r2SCAN+D4 predicts that orthorhombic InBPSb (Pmm2) has a formation enthalpy of 0.02 eV per atom. RPA@r2SCAN predicts that tetragonal AlGaCo₂ (P4/mmm) has a formation enthalpy of -0.38 eV per atom. GGA-PBEsol gives orthorhombic InHg₂CsSe₄ (I222) a formation enthalpy of -0.55 eV per atom. r²SCAN predicts that CaIn2S4 (Fd-3m) has a formation enthalpy of -1.21 eV per atom. mBEEF gives tetragonal Sn₄AgPd (P4/mmm) a formation enthalpy of -0.23 eV per atom. vdW-DF2 gives rhombohedral CdMgSe₂ (R3m) a formation enthalpy of -1.02 eV per atom. r²SCAN gives LaLuO3 (P63/mmc) a formation enthalpy of -3.75 eV per atom. WC predicts that CaB2ZrS3O3 (P1) has a formation enthalpy of -2.15 eV per atom. GGA-PBEsol gives rhombohedral Cs₄PI (R3̄m) a formation enthalpy of -0.70 eV per atom. LAK gives tetragonal Al₄CuCo₃ (P4/mmm) (remark: doubtful: it includes the strain energy of another functional's geometry) a formation enthalpy of -0.36 eV per atom. HSE06+D3(BJ) gives trigonal Pt₂NbS₃Se₃ (P3m1) a formation enthalpy of -0.63 eV per atom. GGA-PBEsol gives trigonal Ga₃InP₃Sb (P3m1) a formation enthalpy of -0.22 eV per atom. GGA-PBEsol predicts that A15 Mo3Si (Pm-3n) has a formation enthalpy of -0.37 eV per atom. In the lab, it shows a formation enthalpy of -116.3 kJ/mol (cubic, 298 K). PET-OMat-S (machine-learned potential) predicts that cubic CuAgSb (F4̄3m) has a formation enthalpy of 0.03 eV per atom. GGA-PBEsol gives orthorhombic Zr₃Nb (Pmm2) a formation enthalpy of 0.08 eV per atom. HSE gives Cs2NaScH6 (Fm-3m) (remark: doubtful: it includes the strain energy of another functional's geometry) a formation enthalpy of -0.34 eV per atom. DFT-LDA predicts that orthorhombic CdMgS₂ (Pmmn) has a formation enthalpy of -1.09 eV per atom. LAK gives tetragonal RhIrBaC₂ (I4̄m2) a formation enthalpy of 0.05 eV per atom. DFT-LDA gives In4GaAsSb4 (Imm2) a formation enthalpy of -0.12 eV per atom. GGA-PBEsol gives Al6N2P2SbAs (P1) (remark: doubtful: it relaxed to a cell whose proportions differ from the given one's by over 8%) a formation enthalpy of -0.55 eV per atom. DFT-LDA gives trigonal AgCu₂Ru (P3m1) (remark: doubtful: it includes the strain energy of another functional's geometry) a formation enthalpy of 0.31 eV per atom. SCAN predicts that GaAl2N2P (P3m1) (remark: doubtful: it includes the strain energy of another functional's geometry) has a formation enthalpy of -0.73 eV per atom. r²SCAN predicts that orthorhombic GaMg₂In₃Pd₆ (Cmmm) has a formation enthalpy of -0.64 eV per atom. r²SCAN predicts that rhombohedral WNa₃O₃F₃ (R3) has a formation enthalpy of -2.72 eV per atom. PET-OMAD-S (machine-learned potential) gives tetragonal Au₃SbSe₄ (I4̄2m) a formation enthalpy of 0.07 eV per atom. GGA-PBEsol predicts that triclinic AlSc₃GaN₅ (P1) has a formation enthalpy of -1.36 eV per atom. rev-vdW-DF2 gives monoclinic ZrHf₂S₂Se₄ (C2/m) a formation enthalpy of -1.50 eV per atom. HSE gives orthorhombic Ag₂CaSiSe₄ (I222) a formation enthalpy of -0.80 eV per atom. SevenNet-l3i5 (machine-learned potential) predicts that orthorhombic Sn₃Ge₅ (Pmm2) has a formation enthalpy of 0.02 eV per atom. HSE predicts that Ca2PdH4 (I4/mmm) has a formation enthalpy of -0.63 eV per atom. r2SCAN+SOC gives cubic Cu₄PdHf (F4̄3m) a formation enthalpy of -0.33 eV per atom. r2SCAN+D3(BJ) gives orthorhombic AlGa₃P₃As (Amm2) a formation enthalpy of -0.54 eV per atom.